When Ruddlesden–Popper Ba3Sn2O7 is calculated with HSEsol, the net magnetic moment μ is 0.00 μB/atom.
We ran DFT-r2SCAN on BaMg2Rh4Ge2 [No. 123] and found that its formation energy from the elements is -0.63 eV/atom.
When LiCu2VO4 [No. 31] is calculated with DD-r²SCANH with spin-orbit coupling, the energy by which the lowest direct gap exceeds the band gap with the DD-r2SCANH functional is 0.06 eV.
We ran DFT-r2SCAN on Ca2NpF8 [No. 139] and found that its formation energy from the elements is -4.11 eV/atom.
When CsTe [No. 221] is calculated with DFT-PBE, the formation energy from the elements is -0.56 eV/atom.
When HfRh [Pm-3m] is calculated with DFT-r2SCAN, the theoretical density is 13.56 g/cm3, the atomization energy per atom is 6.78 eV/atom and the Fermi-level density of states is 0.864 per eV per atom.
We ran DFT-r2SCAN on Li2CuMn3O8 [No. 8] and found that its theoretical density is 4.57 g/cm3, its formation energy with respect to competing phases is 37 meV/atom, its atomization energy per atom is 4.73 eV/atom and its Fermi-level density of states is 0.04 per eV per atom.
We ran DFT-r2SCAN on PaRh6As4 [No. 187] and found that its formation energy from the elements is -0.66 eV/atom.
When W2Co2NiSi [No. 63] is calculated with DFT-r2SCAN, the bulk modulus B is 273 GPa.
We ran r²SCAN+rVV10 on TiSI [No. 59] and found that its formation energy from the elements is -1.33 eV/atom.
We ran DFT-PBE on K2TiS3 [No. 36] and found that its theoretical density is 2.25 g/cm3 and its atomization energy per atom is 4.09 eV/atom.
When MnB2O4 [No. 20] is calculated with r²SCAN+U, the mean atomic volume is 8.5 A^3/atom.